Simulation summary

compound; symmetry; system; functional; remark; result
hexagonal GaZn2Rh; P63/mmc; neutral Rh-on-Ga antisite (Rh_Ga), supercell size: 32 atoms; HSE06; -; mean density of states in a window of roughly ±0.4 eV centred on EF 0.291 states/eV per atom
trigonal ordered Ta0.5Nb0.5N; P3m1; -; HSE06; -; mean density of states in a window of roughly ±0.4 eV centred on EF 0.137 states/eV per atom
monoclinic Ga9Cu2Y3; C2/m; neutral Ga vacancy defect (v_Ga) (6-fold site), supercell size: 28 atoms; HSE06; -; mean density of states in a window of roughly ±0.4 eV centred on EF 0.281 states/eV per atom
tetragonal Al7AuLa2; P4mm; neutral Au vacancy defect (v_Au), supercell size: 40 atoms; r2SCAN+SOC; -; mean density of states in a window of roughly ±0.4 eV centred on EF 0.344 states/eV per atom
trigonal TaTi3C2As2; P3m1; -; OFR2; -; mean density of states in a window of roughly ±0.4 eV centred on EF 0.454 states/eV per atom
tetragonal Ru2YbGe2; I4/mmm; neutral Ge vacancy defect (v_Ge), supercell size: 25 atoms; HSE12s; doubtful; mean density of states in a window of roughly ±0.4 eV centred on EF 0.378 states/eV per atom
trigonal Al2Zr6P; P31m; -; PBEsol; -; mean density of states in a window of roughly ±0.4 eV centred on EF 1.029 states/eV per atom
tetragonal InNi2U2; P4/mbm; Al substitutional on In (Al_In), sublattice concentration 1/6; LDA; -; "mean density of states in a window of roughly ±0.4 eV centred on EF 2.576 states/eV per atom; net μ_spin per cell 11.78 μB; largest on-site spin moment 0.898 μB"
trigonal SnIr; P-3m1; W substitutional on Sn (W_Sn), sublattice concentration 1/18; LDA; -; mean density of states in a window of roughly ±0.4 eV centred on EF 0.425 states/eV per atom
monoclinic PtBa2As2; C2/m; -; HSE06; -; mean density of states in a window of roughly ±0.4 eV centred on EF 0.321 states/eV per atom
trigonal Sn5NiY3; P31m; -; HSE06; -; mean density of states in a window of roughly ±0.4 eV centred on EF 0.470 states/eV per atom
tetragonal Al2CoLaMg; P4/mmm; neutral Al-on-La antisite (Al_La), supercell size: 30 atoms; revTPSS; -; mean density of states in a window of roughly ±0.4 eV centred on EF 0.513 states/eV per atom